DFT (PBEsol) predicts that a hafnium-for-titanium substitution (Hf_Ti) in Heusler TiCu2Al (1 in 8) has a substitution energy of -0.02 eV.
WC gives the (110) surface of Al2SiS (I-42d) (11.7 Å film) an ionization potential of 5.08 eV.
DFT (r2SCAN) predicts that a neutral vanadium vacancy defect (Va_V) in Hf2VAuC (P4/mmm) (30-atom cell) has a density of states within about 0.4 eV of the Fermi level of 0.500 states/eV per atom, a spin polarisation near the Fermi level of -3.27 %, a net spin moment of the cell of 7.327 μB and a largest spin moment on one atom of 1.599 μB.
hybrid DFT (HSE06) gives a phosphorus-for-sulfur substitution (P_S) in CuBSSe (Cc) (1 in 10) a calculated widest gap near the Fermi level of 2.006 eV and a calculated gap between filled and empty levels of 0.000 eV.
hybrid DFT (HSE06) predicts that the (111) surface of Y2FeGa6 (Fm-3m) (19.8 Å film) has a density of states within about 0.2 eV of the Fermi level of 0.242 states/eV per atom, a spin polarisation near the Fermi level of 0.19 % and a largest spin moment on one atom of 2.818 μB.
DFT (r2SCAN) gives Ru substituting for Cu in SrCuO2 (Cmcm) (1 in 8) (remark: doubtful: the cells may be in different spin or electronic states, so their differences needn't come from the stated change) a substitution energy of 0.59 eV.
DFT (r2SCAN) gives Sr4ZnCdGe4O2S12 (P-4) a volume of 23.7 Å³/atom.
DFT (LDA) predicts that a nanosheet of ordered PtS0.75Se1.25 (Pm) (1 layer) (remark: doubtful: it includes the strain energy of another functional's geometry) has a formation energy of -0.38 eV/atom.
HISS predicts that a film with its surfaces parallel to the (11-20) planes of InAl2NAs2 (about 8 Å thick (on the ordered crystal's own axes), with Sb for the outermost As) has an electron affinity of 3.82 eV.
DFT (LDA) predicts that cation-ordered rock-salt trilithium niobate (remark: doubtful: it includes the strain energy of another functional's geometry) has a formation energy of -2.74 eV/atom.
DFT (r2SCAN) predicts that WPd2Ag (P4/mmm) has a lattice constant a of 2.795 Å and a lattice constant c of 7.951 Å.
DFT (PBEsol) gives a neutral palladium vacancy defect (Vac_Pd) in BaLaPd2Sb2 (P-3m1) (24-atom cell) (remark: doubtful) a density of states within about 0.4 eV of the Fermi level of 0.480 states/eV per atom.
rev-vdW-DF2 gives Si2Se (P2_1/m) (remark: doubtful: it relaxed to a cell whose proportions differ from the given one's by over 8%) a shear modulus (Hill average) of 26.53 GPa, a Young's modulus (Hill average) of 64.96 GPa and a Poisson's ratio (Hill average) of 0.224.
DFT (PBEsol) gives Ca2Rh6B (Fm-3m) a bulk modulus of 172 GPa.
DFT (r2SCAN) predicts that the VMnRuCo (110) surface (F-43m) (8.2 Å film) (remark: doubtful) has a surface energy of 2.51 J/m2.
PET-MAD-S 1.6 (machine-learned potential) predicts that Nb substituting for Zr (13-fold site) in Zr6ZnN (P-1) (1 in 18) has a substitution energy of 0.54 eV.